Simulation summary

Q: What does DFT-r2SCAN give for Sc<sub>2</sub>Mn<sub>3</sub>Ir in R-3m (remark: doubtful: it relaxed to a cell whose proportions differ from the given one's by over 8%)?
A: The magnetic moment per atom is 1.31 Bohr magnetons per atom.

Q: What does PBE0 give for MgVI<sub>4</sub> in R-3m (uniaxially strained by +2.4% along [11-20])?
A: The magnetic moment per atom is 0.50 Bohr magnetons per atom.

Task: estimate the DFT (LDA) result for VSnS2Te2 in P3m1.
Answer: magnetic moment per atom 0.05 Bohr magnetons per atom

Q: What does DFT (LDA) give for KGdTe2 in R-3m?
A: The magnetic moment per atom is 1.75 Bohr magnetons per atom.

Task: estimate the DFT-HSE06 result for Mg<sub>2</sub>VO<sub>3</sub> in C2/m.
Answer: magnetic moment per atom 0.00 Bohr magnetons per atom

Q: What does SCAN give for Ni<sub>2</sub>PtPd in P4/mmm?
A: The magnetic moment per atom is 0.64 Bohr magnetons per atom.

Q: What does DFT-r2SCAN give for Ba<sub>3</sub>FeBi<sub>2</sub>O<sub>9</sub> in P-3m1 (shear strain of +2.25% between the [11-20] and [1-100] directions)?
A: The magnetic moment per atom is 0.30 Bohr magnetons per atom.

Task: estimate the DFT-PBEsol result for NbCoPb in F-43m (cell parameters taken from NbIrPb).
Answer: magnetic moment per atom 0.00 Bohr magnetons per atom

Q: What does DFT (LDA) give for RuCd<sub>2</sub> in P4/mmm?
A: The magnetic moment per atom is 0.00 Bohr magnetons per atom.

Task: estimate the optB88-vdW result for MoTeS<sub>4</sub> in P2/m (ε<sub>biax</sub> = +2% in the (100) plane).
Answer: magnetic moment per atom 0.33 Bohr magnetons per atom

Q: What does PBEsol+SOC give for Co<sub>4</sub>Rh in I4/m (ε<sub>biax</sub> = +2% in the (001) plane)?
A: The magnetic moment per atom is 1.53 Bohr magnetons per atom.

Q: What does BEEF-vdW give for FeC<sub>2</sub>N<sub>2</sub>S<sub>2</sub> in C2/m (remark: not the ground state)?
A: The magnetic moment per atom is 0.57 Bohr magnetons per atom.

Q: What does r2SCAN+D3(BJ) give for V<sub>3</sub>S<sub>2</sub>Se<sub>3</sub>Te in Cm?
A: The magnetic moment per atom is 0.33 Bohr magnetons per atom.

Task: estimate the r2SCAN+D3(BJ) result for VSe2 in P63mc.
Answer: magnetic moment per atom 0.36 Bohr magnetons per atom

Q: What does DFT-PBEsol give for MnPtF<sub>6</sub> in R-3 (uniaxially strained by +2% along [11-20])?
A: The magnetic moment per atom is 0.00 Bohr magnetons per atom.

Q: What does DFT-PBEsol give for Mn<sub>5</sub>NiSn<sub>2</sub>N<sub>2</sub> in I4/mmm (remark: doubtful)?
A: The magnetic moment per atom is 0.49 Bohr magnetons per atom.